Na2CdPbS2Se2 (Fmm2, orthorhombic) | PET-OMAD-S (machine-learned potential) | volume per atom: 29 Å^3/atom
Ti3WC2As2 (P3m1) | hybrid DFT (HSE06) (remark: doubtful: it includes the strain energy of another functional's geometry) | E_f: -0.8 eV per atom
LaScAl2 (P4/mmm, tetragonal) | r²SCAN+SOC | E_f: -0.4 eV per atom
BiSeCl (bismuth selenide chloride) (P2_1/m, monoclinic) | SevenNet-0+D3(BJ) (machine-learned potential) | lowest zone-center optical phonon frequency (negative if imaginary): 29.36 1/cm